DFT results

RPBE//rev-vdW-DF2 run on SiBr3Cl_ad → SiBr3_ad + Cl_ad on the (010) facet of ScSi terminated by both Sc and Si (axis lengths c < a < b) (remark: not checked against measurements) finished: reaction energy for separately adsorbed reactants and products = -1.38 eV
RPBE//rev-vdW-DF2 run on dissociation of Al(N(CH3)2)3Cl* into Al(N(CH3)2)2Cl* and N(CH3)2* on Al-terminated Ni2Al3(10-11) (remark: this method puts whole depositions too far uphill) finished: reaction energy for separately adsorbed reactants and products = -1.36 eV
r²SCAN+rVV10//rev-vdW-DF2 run on reaction Ti(CH3CH(CH3)O)4* → Ti(CH3CH(CH2)O)(CH3CH(CH3)O)3* + H* on Si/Ti-terminated Ti5Si3(0001) (remark: this method puts whole depositions too far uphill; run without spin, with rev-vdW-DF2's change with spin added; the program warned about an electronic state) finished: reaction energy for separately adsorbed reactants and products = -1.31 eV
rev-vdW-DF2 run on dissociation of adsorbed CNH2 into CNH* and H* on Si-terminated Mo5Si3(110) (remark: not checked against measurements) finished: reaction energy for separately adsorbed reactants and products = 0.39 eV
rev-vdW-DF2 run on reaction MoCp2* + H* → Mo(Cp)* + CpH* on Si-terminated hexagonal MoSi2(10-11) (remark: this method puts whole depositions too far uphill; the surface itself rearranges) finished: reaction energy for separately adsorbed reactants and products = -0.16 eV
RPBE//rev-vdW-DF2 run on dissociation of adsorbed SiH3N(CH3)2 into adsorbed N(CH3)2 and SiH3 on Ni/Si-terminated NiSi(010) (lattice parameters b < a < c) (remark: not checked against measurements; a pose with a barely broken bond is lower) finished: reaction energy for separately adsorbed reactants and products = -0.17 eV
r²SCAN+rVV10 run on otherwise adsorbate-free Ge(001)-(2×1), reaction Al(CH3)2* → AlCH3* + CH3* (decomposition of an adsorbed fragment; the group's CH3 moves to a surface Ge atom that is three or more bonds from its site, and its Al atom bonds to a surface Ge atom that is bonded to its site) at neighbouring atoms of two dimers in one row (Ge-Al(CH3)2 and Ge-CH3), periodic surface cell, 2.56 nm² (remark: not checked against measurements; the initial surface has a lower form; the surface rearranged as it relaxed) finished: reaction energy to the product at the most stable site found = -0.51 eV
PBE0-D3(BJ) on r²SCAN+rVV10 geometries run on organosilicate glass (SiCOH) with CH3/Si = 1 (Si22C22O33H66 model), reaction Si-O + CH3OH → Si-OCH3 + H-O of one molecule with one Si-O bond, one bond selected for low E_product, r = 1.63 Å, θ(Si–O–Si) = 128°, nearest neighbors of attacked Si: 4 O, of leaving O: 2 Si (remark: the same calculation in r2SCAN+rVV10 missed its lab check on reaction energies; the glass is a bond-switching model) finished: E(product) − E(empty glass) − E(free molecule) = -0.37 eV
RPBE//rev-vdW-DF2 run on reaction RhO(MeCp)* → Rh(MeCp)* + O* on Rh(100) (remark: this method puts whole depositions too far uphill; a bond is so stretched that an adsorbate may be little more than its pieces; a ligand is bound by another atom than usual; an adsorbate's ring lies on the surface, and has nearly left its metal) finished: reaction energy for separately adsorbed reactants and products = -0.08 eV
HSE06-D3(BJ)//r²SCAN+rVV10 run on H-covered InN(0001) surface with (2×2) periodicity and N adatoms, reaction CH3(g) + H* → CH4(g) (abstraction by a radical) at a surface N adatom, periodic surface cell, 1.30 nm² (remark: not checked against measurements) finished: reaction energy ΔE, separated reactants → separated products = 0.11 eV, reaction energy to the adsorbed product state, referenced to the separated reactants, before desorption = 0.00 eV, energy cost of desorbing the gaseous product from the surface = 0.12 eV
optB88-vdW//rev-vdW-DF2 run on the reaction SiH3CH3* → CH3* + SiH3* on Si-terminated IrSi(011) (axes b < a < c) precovered with 8.9 CH3 per nm², 1.57 nm² cell (remark: not checked against measurements; the layer rearranges into a lower form than its reference; the layer has a lower arrangement that the search missed) finished: reaction energy for separately adsorbed reactants and products = 0.54 eV
optB88-vdW//rev-vdW-DF2 run on SiH3(a) → SiH2(a) + H(a) on the Pt(111) facet (remark: not checked against measurements) finished: reaction energy for separately adsorbed reactants and products = -0.90 eV